Simulation summary

At the r2SCAN on HSE06 geometries level, Fe_Hf in monoclinic hafnia (charge 0, spin 2, about C1 symmetry, nucleus: O with 1 Fe at 1.89 Å and 2 Hf at 2.08 to 2.09 Å, 1.89 Å from the atom with the most spin) (remark: the ground state is unsure; in a test radical the isotropic part was over 25% off the all-electron value) shows an isotropic ¹⁷O hyperfine coupling a of -5.65 MHz and an axial ¹⁷O hyperfine coupling b (A∥ = a + 2b) of 2.66 MHz.
According to HSE06, N_O-N_O in alpha-quartz silica (space group #154) (charge +1, spin 1/2, about C1 symmetry, nucleus: O with 2 Si at 1.59 to 1.63 Å, 2.74 Å from the atom with the most spin) has an isotropic ¹⁷O hyperfine coupling a of -5.51 MHz, an axial ¹⁷O hyperfine coupling b (A∥ = a + 2b) of -2.18 MHz, a quadrupole coupling eQVzz/h of ¹⁷O of -5.39 MHz, a field-gradient asymmetry η of 0.15, a net spin on the atom (in its Voronoi cell) of 0.011 electrons and a net s spin on the atom (in its PAW sphere) of 0.001 electrons.
According to PBEsol on HSE06 geometries, Va_Al in θ-aluminum oxide (charge +1, spin 1, on the Al site with 4 O at a mean 1.77 Å, about C1 symmetry, nucleus: O with 1 O at 1.32 Å and 1 Al at 1.90 Å, 5.46 Å from the atom with the most spin) (remark: the state is in doubt) has an isotropic ¹⁷O hyperfine coupling a of -8.84 MHz, an axial ¹⁷O hyperfine coupling b (A∥ = a + 2b) of -29.3 MHz, a quadrupole coupling eQVzz/h of ¹⁷O of -13.7 MHz and a net spin on the atom (in its Voronoi cell) of 0.339 electrons.